First-principles data

[HSE06 on r2SCAN geometries] amorphous InGaZnO4, O atom (bonded to 1 In, 1 Ga and 2 Zn at 1.84 to 2.33 Å), defect-free, quenched sample 2 (remark: such values missed their lab check; a learned potential made the glass): oxygen-17 quadrupolar coupling C_Q = -2.90 MHz